Simulation summary

| Compound | Space group | System | Method | Remark | Result | experiment |
|---|---|---|---|---|---|---|
| FeNiSi2 | P4/mmm | - | DFT-LDA | - | mean density of states in a window of roughly ±0.2 eV centred on E_F 0.727 states/eV per atom; ⟨v_F⟩ 3.067 10⁵ m/s; spin polarization near the Fermi level 2.58 %; maximum spin magnetic moment on a single atom 0.382 Bohr magnetons | - |
| AlB2 | P6/mmm | +0.5% uniaxial strain along [0001] | HISS | - | mean density of states in a window of roughly ±0.2 eV centred on E_F 0.103 states/eV per atom; strain energy per atom 0.349 meV atom⁻¹; uniaxial normal stress (compression negative) 2.366 GPa | - |
| TiSnO | P3m1 | at the lattice parameters of HfSnO | rVV10 | - | mean density of states in a window of roughly ±0.2 eV centred on E_F 1.013 states/eV per atom; ⟨v_F⟩ 2.646 10⁵ m/s | - |
| Ag2Rh5 | I4/mmm | - | AM05 | - | mean density of states in a window of roughly ±0.2 eV centred on E_F 1.185 states/eV per atom | - |
| ZrNb3C3 | R3m | - | r2SCAN meta-GGA | doubtful: the average over energy may be far from the value at the Fermi level itself, and can even change the other way | mean density of states in a window of roughly ±0.2 eV centred on E_F 0.649 states/eV per atom | - |
| cubic Laves phase NbCo2 | - | +2% uniaxial strain parallel to [111] | HSE06 hybrid DFT | - | mean density of states in a window of roughly ±0.2 eV centred on E_F 0.907 states/eV per atom; strain energy per atom 3.754 meV atom⁻¹; uniaxial normal stress (compression negative) 5.044 GPa | - |
| W2VMo | Fm-3m | - | AM05 | - | mean density of states in a window of roughly ±0.2 eV centred on E_F 0.460 states/eV per atom; ⟨v_F⟩ 6.890 10⁵ m/s | - |
| Zr4InN2S | P-6m2 | at the lattice parameters of Zr4InC2S | r2SCAN meta-GGA | - | mean density of states in a window of roughly ±0.2 eV centred on E_F 0.414 states/eV per atom | - |
| MAX-phase V2GaC | - | +3.6% uniaxial strain parallel to [11-20] | DFT-LDA | - | mean density of states in a window of roughly ±0.2 eV centred on E_F 0.563 states/eV per atom; strain energy per atom 13.46 meV atom⁻¹; uniaxial normal stress (compression negative) 10.43 GPa | - |
| LaCo2PbSi | I4mm | - | DFT (PBEsol) | - | mean density of states in a window of roughly ±0.2 eV centred on E_F 0.739 states/eV per atom; G_VRH 52.07 GPa; E_Hill 133.7 GPa; elastic stiffness constant C11 175.1 GPa; elastic stiffness constant C12 76.87 GPa; elastic stiffness constant C13 82.67 GPa | - |
| SrCaZnGa | Amm2 | - | r2SCAN meta-GGA | - | mean density of states in a window of roughly ±0.2 eV centred on E_F 0.700 states/eV per atom; ⟨v_F⟩ 3.945 10⁵ m/s; direction-averaged Drude plasma frequency 3.378 eV; ρ × λ (directional average) 20.02 10⁻¹⁶ Ω m² | - |
| SnSTe | C2/m | -0.8% biaxial strain in the (100) plane | r2SCAN meta-GGA | - | mean density of states in a window of roughly ±0.2 eV centred on E_F 0.167 states/eV per atom | - |
| Zr3Pt | Pm-3n | at the lattice parameters of Ti3Pt | DFT-LDA | - | mean density of states in a window of roughly ±0.2 eV centred on E_F 0.869 states/eV per atom | - |
| WMo2Pt | P4_2/mmc | - | HSE06 hybrid DFT | - | mean density of states in a window of roughly ±0.2 eV centred on E_F 0.698 states/eV per atom | - |
| Au2AgZn | P4/mmm | - | r2SCAN-L | - | mean density of states in a window of roughly ±0.2 eV centred on E_F 0.267 states/eV per atom; ⟨v_F⟩ 11.57 10⁵ m/s | - |
| NiAs-type SnCu | - | (0001) in-plane biaxial strain of -1% | r2SCAN+SOC | - | mean density of states in a window of roughly ±0.2 eV centred on E_F 0.316 states/eV per atom; ⟨v_F⟩ 11.71 10⁵ m/s; strain energy per atom 2.040 meV atom⁻¹; average in-plane normal stress (+ tensile, − compressive) -1.754 GPa | - |
| TiAgB | Cmcm | (100) in-plane biaxial strain of -2.4% | BLYP | - | mean density of states in a window of roughly ±0.2 eV centred on E_F 0.378 states/eV per atom | - |
| VSe4 | P4/mcc | at the lattice parameters of NbSe4 | SCAN | - | mean density of states in a window of roughly ±0.2 eV centred on E_F 0.336 states/eV per atom | - |
| Ni6Zn2N | Fm-3m | - | rev-vdW-DF2 | - | mean density of states in a window of roughly ±0.2 eV centred on E_F 0.672 states/eV per atom | - |
| InAgSn8 | C222 | - | MS-B86bl | - | mean density of states in a window of roughly ±0.2 eV centred on E_F 0.486 states/eV per atom | - |
| BaHfBi2 | R-3m | (0001) in-plane biaxial strain of +2% | DFT (PBEsol) | - | mean density of states in a window of roughly ±0.2 eV centred on E_F 0.251 states/eV per atom; ⟨v_F⟩ 5.484 10⁵ m/s; strain energy per atom 4.833 meV atom⁻¹; average in-plane normal stress (+ tensile, − compressive) 1.145 GPa | - |
| Hf4AsSnN2 | P-6m2 | on the lattice of Hf4AuSnN2 | r2SCAN meta-GGA | - | mean density of states in a window of roughly ±0.2 eV centred on E_F 0.372 states/eV per atom | - |
| Sc4S | R-3m | - | HSE06 hybrid DFT | - | mean density of states in a window of roughly ±0.2 eV centred on E_F 0.968 states/eV per atom | - |
| karelianite (vanadium trioxide) | - | (11-20) in-plane biaxial strain of +1% | optB88-vdW | - | mean density of states in a window of roughly ±0.2 eV centred on E_F 0.293 states/eV per atom; spin polarization near the Fermi level 23.17 %; maximum spin magnetic moment on a single atom 1.031 Bohr magnetons | unstrained V2O3 (R-3c): ordered moment = 1.2 μB (for V) |